AgAuCu4 (C2/m), -1.5% uniaxial strain along [010], other dimensions held / r²SCAN / DOS within ~0.4 eV of E_F 0.265 states/eV per atom / strain energy 1.899 meV per atom / uniaxial stress (tension positive) -2.693 GPa
Hf7ZrC2N2 (Pmm2, No. 25) / HSE / DOS within ~0.4 eV of E_F 0.341 states/eV per atom
MnRhAsO (Pmmn, No. 59), ferromagnetic alignment / GGA-PBEsol / DOS within ~0.4 eV of E_F 0.484 states/eV per atom / largest local spin magnetic moment μ_spin 3.875 μ_B
cobalt (Cmcm, No. 63), ferromagnetically ordered / GGA-PBEsol / DOS within ~0.4 eV of E_F 1.001 states/eV per atom / spin polarization around the Fermi energy -49.98 % / largest local spin magnetic moment μ_spin 1.646 μ_B; vs experiment: Co (P63/mmc): ordered moment = 1.72 μB (for Co, 0 K, neutron diffraction)